First-principles data

| crystal | space group | method | remark | result | experiment |
|---|---|---|---|---|---|
| NaCl-type sodium iodide | - | HSE06 | - | highest vibrational frequency at Γ including longitudinal-transverse optical splitting 168 cm-1; LO phonon frequency at Γ 168 cm-1 | zone-centre LO phonon = 180 cm⁻¹ (NaCl type, infrared reflection analysis) |
| tetragonal Na3PS4 | P-421c | r²SCAN+D3 | - | highest vibrational frequency at Γ including longitudinal-transverse optical splitting 566 cm-1 | - |
| Cu2ZnSnSe4 (CZTSe) | I-42m, No. 121 | optB86b-vdW | the same as without the splitting, since it is a metal in optB86b-vdW | highest vibrational frequency at Γ including longitudinal-transverse optical splitting 218 cm-1 | - |
| layered lithium cobalt oxide | R-3m, No. 166 | BLYP | - | highest vibrational frequency at Γ including longitudinal-transverse optical splitting 601 cm-1 | - |
| LiF (lithium fluoride) | Fm-3m, No. 225 | r²SCAN | - | highest vibrational frequency at Γ including longitudinal-transverse optical splitting 673 cm-1; LO phonon frequency at Γ 673 cm-1 | zone-centre LO phonon = 662 cm⁻¹ (cubic) |
| cadmium silicon phosphide chalcopyrite | - | HSE06+D3 | - | highest vibrational frequency at Γ including longitudinal-transverse optical splitting 539 cm-1 | - |
| chalcostibite copper antimony disulfide | Pnma, No. 62 | r²SCANh | - | highest vibrational frequency at Γ including longitudinal-transverse optical splitting 360 cm-1 | - |
| CsCl-type TlBr | Pm-3m | HSE06 | - | highest vibrational frequency at Γ including longitudinal-transverse optical splitting 104 cm-1; LO phonon frequency at Γ 104 cm-1 | zone-centre LO phonon = 101 cm⁻¹ (infrared reflectivity oscillator fit) |
| anti-ReO3 copper nitride | - | r²SCAN0 | - | highest vibrational frequency at Γ including longitudinal-transverse optical splitting 699 cm-1; LO phonon frequency at Γ 700 cm-1 | - |
| GdFeO3 | Pnma | HSE06+D3 | - | highest vibrational frequency at Γ including longitudinal-transverse optical splitting 688 cm-1 | - |
| Rb2ZrF6 (rubidium hexafluorozirconate) | P-3m1, No. 164 | revPBE | - | highest vibrational frequency at Γ including longitudinal-transverse optical splitting 539 cm-1 | - |
| AgAuTe4 | P2/c | SCAN | the same as without the splitting, since it is a metal in SCAN | highest vibrational frequency at Γ including longitudinal-transverse optical splitting 176 cm-1 | - |
| orthorhombic potassium thioantimonate | - | PBE0 | - | highest vibrational frequency at Γ including longitudinal-transverse optical splitting 401 cm-1 | - |
| tetragonal rutile tin dioxide | - | HSE06 | - | highest vibrational frequency at Γ including longitudinal-transverse optical splitting 776 cm-1 | - |
| zinc-blende indium phosphide | F-43m, No. 216 | r²SCAN+rVV10, harmonic | - | highest vibrational frequency at Γ including longitudinal-transverse optical splitting 342 cm-1; νTO(Γ) 300 cm-1 | zone-centre LO phonon = 42.7 meV (zinc blende, single crystal, 300 K), zone-centre TO phonon = 37.6 meV (zincblende, Raman spectroscopy) |
| 3R-cuprous ferrite | - | r²SCAN+U | with PBEsol+U's ε∞ | highest vibrational frequency at Γ including longitudinal-transverse optical splitting 687 cm-1 | - |
| Nb2CAs MAX phase | P63/mmc, No. 194 | OFR2 | the same as without the splitting, since it is a metal in OFR2 | highest vibrational frequency at Γ including longitudinal-transverse optical splitting 605 cm-1 | - |
| rock-salt potassium bromide | - | HSE06 | - | highest vibrational frequency at Γ including longitudinal-transverse optical splitting 156 cm-1; LO phonon frequency at Γ 156 cm-1 | zone-centre LO phonon = 167 cm⁻¹ (single crystal) |
| hexagonal magnesium diboride | - | B3LYP | the same as without the splitting, since it is a metal in B3LYP | highest vibrational frequency at Γ including longitudinal-transverse optical splitting 736 cm-1 | - |
| fluorite-type lead fluoride | - | HSEsol | - | highest vibrational frequency at Γ including longitudinal-transverse optical splitting 334 cm-1; LO phonon frequency at Γ 334 cm-1 | zone-centre LO phonon = 340 cm⁻¹ (fluorite, 100 K) |
| RbClO3 (rubidium chlorate) | R3m, No. 160 | r²SCAN+rVV10 | - | highest vibrational frequency at Γ including longitudinal-transverse optical splitting 1021 cm-1 | - |
| cesium tin(IV) iodide double perovskite | - | HSE06 | - | highest vibrational frequency at Γ including longitudinal-transverse optical splitting 178 cm-1 | - |
| corundum-type Ta2Mg4O9 | - | HSE06 | - | highest vibrational frequency at Γ including longitudinal-transverse optical splitting 830 cm-1 | - |
| rhombohedral bismuth telluride | R-3m, No. 166 | r²SCAN+rVV10 | - | highest vibrational frequency at Γ including longitudinal-transverse optical splitting 146 cm-1 | - |